Computed values

formula	space group	system	theory	remark	site energy referenced to the most favourable on-terrace adatom site [eV]
aluminium	Fm3̄m	Ag impurity on the (111) surface, hcp-site silver adatoms on the 13.1 Å wide terraces of non-reconstructed vicinal (332), spaced 8.5 Å apart parallel to the close-packed B step with triangular microfacets	PBEsol	not checked against measurements; on a coarse k-mesh	0.02